Computed values

[EAM (force field)] CuCo₂Fe (space group P4/mmm) (remark: without LO-TO splitting): highest phonon wavenumber at q = 0 (without LO–TO splitting) = 299 cm^-1
[PET-OMat-S (machine-learned potential)] Y2AgGa (space group P4/mmm), at 1.5 GPa (remark: without LO-TO splitting): highest phonon wavenumber at q = 0 (without LO–TO splitting) = 153 cm^-1